DFT results

- InGaZnO4 (amorphous), O atom (bonded to 2 In and 1 Ga; to 2 In, 1 Ga and 1 Zn without the defect; 2.95 Å from the defect) at an O vacancy (charge 0; the missing O was bonded to 2 Ga and 1 Zn; nearest metals Ga at 1.1 Å, Zn at 2.1 Å, Ga at 2.8 Å, Ga at 3.0 Å and Ga at 3.2 Å): r²SCAN (remark: not checked against measurements; a learned potential made the glass; with the core hole its sign may differ) initial-state O 1s core-level shift (CLS) from the mean O binding energy in the defect-free film 0.51 eV, O 1s binding energy shift in the initial-state approximation, relative to the same atom without the defect -0.09 eV